DFT results

At the r²SCAN+rVV10 level, Sc2 Si1 (Pnma) shows an adhesion energy per unit area on Mg(0001) calculated with r2SCAN+rVV10 of 1.74 J/m2, an interface energy with Mg(0001) (r2SCAN+rVV10) of 0.55 J/m2 and a r2SCAN+rVV10 wetting ratio with Mg(0001) of 1.231.
At the r²SCAN+rVV10 level, ordered InSb0.125As0.875 (F-43m) shows an adhesion energy per unit area on Mg(0001) calculated with r2SCAN+rVV10 of 1.03 J/m2 and a r2SCAN+rVV10 wetting ratio with Mg(0001) of 0.728.
At the r²SCAN+rVV10 level, Zr6N (P-31m) shows an adhesion energy per unit area on Mg(0001) calculated with r2SCAN+rVV10 of 2.64 J/m2.
At the r²SCAN+rVV10 level, Al1 Er6 Pd2 (Immm) shows an adhesion energy per unit area on Mg(0001) calculated with r2SCAN+rVV10 of 1.89 J/m2 and a r2SCAN+rVV10 wetting ratio with Mg(0001) of 1.333.